Calculated properties

DFT (PBEsol) predicts that TaZn2 in Fd-3m has a V/N of 14.4 Å³/atom.

DFT (PBE) gives NiCuAl in Cm (+1.2% uniaxial strain along [001]) a V/N of 12.4 Å³/atom.

MACE-MPA-0 (machine-learned potential) gives NaLaSn2O6 in I-42m (-2% biaxial strain parallel to (110)) a V/N of 12.9 Å³/atom.

MACE-MPA-0 (machine-learned potential) gives MgCdZn2O4 in Cm (-1% biaxial strain parallel to (001)) a V/N of 13.3 Å³/atom.